DFT results

Calculations on AlBrCl₂* → AlCl₂* + Br* on the Al-terminated Al₃Ti(110) surface with rev-vdW-DF2 yield a d_TS(Al-Br), breaking bond of 3.08 Å, an absolute value of the transition-state imaginary frequency, frozen slab of 48 cm^-1, a total net Bader charge of the adsorbed species in the TS geometry of -1.37 e and a ΔE_ZPE‡ for the forward reaction of -0.01 eV.

With DD-RSH-CAM, we obtain for Y substituting for B in Al7 B1 N8 (space group Cm) (alloy with ordered site occupancies) (remark: the carriers may be the host's own) a transition level ε(+/0) measured from the VBM of 0.28 eV and a donor ionization energy (+/0) of 5.63 eV.